Q: What does the study of doping limits (r2SCAN+rVV10, against HSE06's band edges) give for MoTeSe in Pnnm?
A: The n-type doping limit below the CBM is -0.96 eV.

Task: estimate the the study of doping limits (r2SCAN, against HSE06's band edges) result for zinc indium oxide (Zn2In2O5) in R3m.
Answer: n-type doping limit below the CBM 0.07 eV

Q: What does the study of doping limits (r2SCAN, against HSE06's band edges) give for ordered PtSe0.5S0.5 in P-4m2?
A: The n-type doping limit below the CBM is -0.26 eV and the p-type Fermi-level pinning energy above the valence-band maximum is -0.52 eV.

Task: estimate the the study of doping limits (r2SCAN, against HSE06's band edges) result for BaCu2GeS4 in P3_121.
Answer: n-type doping limit below the CBM 1.04 eV and p-type Fermi-level pinning energy above the valence-band maximum 0.17 eV

Task: estimate the the study of doping limits (r2SCAN, against HSE06's band edges) result for gallium niobium oxide (GaNbO4) in C2/m.
Answer: n-type doping limit below the CBM 0.34 eV

Task: estimate the the study of doping limits (r2SCAN, against HSE06's band edges) result for ZnIn2GeN4 in I-4.
Answer: n-type doping limit below the CBM -1.33 eV and p-type Fermi-level pinning energy above the valence-band maximum 1.24 eV

Task: estimate the the study of doping limits (r2SCAN, against HSE06's band edges) result for MgGa2SiAs4 in I-42m.
Answer: n-type doping limit below the CBM 0.43 eV and p-type Fermi-level pinning energy above the valence-band maximum 0.56 eV

Task: estimate the the study of doping limits (r2SCAN+rVV10, against HSE06's band edges) result for LaAsTe in Pnma.
Answer: n-type doping limit below the CBM -0.70 eV, p-type Fermi-level pinning energy above the valence-band maximum -0.46 eV and min(n-type doping limit below CBM, p-type doping limit above VBM) -0.70 eV